Ni3Se2 (01-12)/CuAlS2 (110) interface
functional: r2SCAN+rVV10 with HSE06 band edges
remark: this method failed a lab check: a barrier's change between two metals on one substrate
Schottky barrier height for electrons: 2.04 eV
Schottky barrier height for holes: 1.10 eV

R-3c GaF3(0001) on R-3c RhF3(0001), fit 4
functional: r2SCAN+rVV10
work of separation: 2.20 J/m²
shortest distance across the interface: 1.86 Å
interface dipole potential: 0.431 eV

P-31c Ti6O(0001) on R-3c InF3(0001)
functional: r2SCAN+rVV10
remark: this method failed a lab check: work of separation
work of separation: 5.32 J/m²

Ir (100)/orthorhombic SrZrO3 (010) stack
functional: r2SCAN+rVV10
shortest distance across the interface: 2.08 Å
interface dipole potential: 1.94 eV